Calculated properties

Compound	Symmetry	System	Theory	Remark	Result
orthorhombic Ca2LaRu	Cmcm	-	r2SCAN+rVV10	-	average volume per atom 31.1 Å3/atom
Y2O2(O2)	C2/m	(010) surface, ending in YO2 over YO2, from the bulk band edges	r2SCAN	-	electron affinity χ 0.44 eV
tetragonal PuGa6	P4/nbm	(100) face, half a plane of PuGa2 termination above 2 Ga	r2SCAN	-	WF 3.98 eV
hexagonal boron nitride	-	aluminum at an interstitial site	r2SCAN+rVV10 with HSE06 band edges	-	trap level Et − Ev (+/3+) 1.62 eV; trap depth Ec − Et (+/3+) 3.89 eV; trap level Et − Ev (0/+) 3.99 eV; trap depth Ec − Et (0/+) 1.53 eV; trap level Et − Ev (-/0) 4.76 eV; trap depth Ec − Et (-/0) 0.76 eV
hexagonal lanthanum oxide	-	diffusion of oxygen-site fluorine via oxygen vacancies, q = +1	RPA+ on r2SCAN's orbitals	At the highest saddle the closed shell isn't the lowest electronic state; In r2SCAN a state with 2 unpaired electrons is lower at the lowest form or the saddle, and no path was calculated in it; r2SCAN's gap at that k-point is only 0.42 eV in one structure, and the RPA is unsure at small gaps; this method missed its lab check	barrier height for (0 0 1) in-plane migration 2.03 eV
alpha-germanium telluride	R3m	fluorine at an interstitial site, defect formation energy minimized over growth conditions	r2SCAN+rVV10 with HSE06 band edges	further charges may be stable	defect formation energy at mid-gap 1.05 eV
ThSi2-type yttrium disilicide	-	dilute Zn solute	r2SCAN	it replaces Si; with a chemical potential of 0.0 eV for the replaced atom	E_sol relative to the pure solute element -0.79 eV
cubic GaAl3Sb4	P-43m	silicon on the gallium site	r2SCAN+rVV10 with HSE06 band edges	-	trap level Et − Ev (0/+) 1.11 eV; trap depth Ec − Et (0/+) 0.01 eV